Task: estimate the r2SCAN+rVV10 result for Ca2Ni3As (R-3m) (remark: doubtful: it includes the strain energy of another functional's geometry).
Answer: ΔEf -0.39 eV/atom

Task: estimate the r2SCAN+D3(BJ)+SOC result for trigonal FrKNaSb (P-3m1).
Answer: ΔEf -0.56 eV/atom

Q: What does rev-vdW-DF2 give for monoclinic ZrSn3TeS7 (Pm)?
A: The ΔEf is -0.71 eV/atom.

Task: estimate the vdW-DF2 result for Sr5S4Se (C2/m) (remark: doubtful: it includes the strain energy of another functional's geometry).
Answer: ΔEf -2.54 eV/atom

Q: What does MACE-MPA-0 (machine-learned potential) give for monoclinic Bi2O5 (C2/c)?
A: The ΔEf is -0.82 eV/atom.

Task: estimate the hybrid DFT (HSE06) result for orthorhombic Ta3NbW2Pt2 (Pmm2).
Answer: ΔEf -0.37 eV/atom

Q: What does DFT (r2SCAN) give for K2TiBr6 (I4/m)?
A: The ΔEf is -1.80 eV/atom.
In the lab, K2TiBr6 (phase not stated) shows a formation enthalpy of -1493 kJ/mol.

Q: What does hybrid DFT (HSE06) give for tetragonal AgGaGeSe4 (I-4)?
A: The ΔEf is -0.48 eV/atom.

Task: estimate the MS1 result for tetragonal K2AgBr7 (I4/mmm).
Answer: ΔEf -0.86 eV/atom

Task: estimate the PET-OMAD-S (machine-learned potential) result for rhombohedral HgZn4As3 (R-3m).
Answer: ΔEf -0.01 eV/atom

Q: What does DFT (PBEsol) give for tetragonal Mn5Ga3 (I4/mcm)?
A: The ΔEf is 0.04 eV/atom.

Q: What does PET-OMAD-S (machine-learned potential) give for hexagonal K2Au (P6/mmm)?
A: The ΔEf is 0.05 eV/atom.

Q: What does hybrid DFT (HSE06) give for tetragonal CaBiSe2F (P4/nmm)?
A: The ΔEf is -1.82 eV/atom.

Q: What does hybrid DFT (HSE06) give for hexagonal FeCo4Pt (P6/mmm) (remark: doubtful: it includes the strain energy of another functional's geometry)?
A: The ΔEf is -0.19 eV/atom.

Q: What does PET-MAD-S 1.6+D3(BJ) (machine-learned potential) give for rhombohedral potassium hexaiodotellurate (R-3)?
A: The ΔEf is -1.12 eV/atom.

Task: estimate the HSE06+D3(BJ) result for trigonal ZrSnSe2Te2 (P-3m1) (remark: doubtful: it includes the strain energy of another functional's geometry).
Answer: ΔEf -0.79 eV/atom

Q: What does BLYP give for LaCrCl2F4 (I4/mmm) (spins ferromagnetic)?
A: The ΔEf is -2.97 eV/atom.

Q: What does MACE-MPA-0 (machine-learned potential) give for tetragonal InSc2Ni (P4/mmm)?
A: The ΔEf is -0.47 eV/atom.

Q: What does DFT (LDA) give for Ti2Ni4InGa (P4/mmm)?
A: The ΔEf is -0.32 eV/atom.

Task: estimate the DFT (PBEsol) result for monoclinic Sr4Au2O (P21/m).
Answer: ΔEf -1.16 eV/atom

Q: What does SCAN give for InAl3AsSb3 (P3m1)?
A: The ΔEf is -0.24 eV/atom.

Q: What does DFT (PBEsol) give for orthorhombic Co5Hg (Cmmm)?
A: The ΔEf is 0.23 eV/atom.

Q: What does DFT (PBEsol) give for monoclinic Co2Ni3PtSi6 (Pm)?
A: The ΔEf is -0.56 eV/atom.

Q: What does DFT (r2SCAN) give for monoclinic SrCd2Br6 (C2/m)?
A: The ΔEf is -1.56 eV/atom.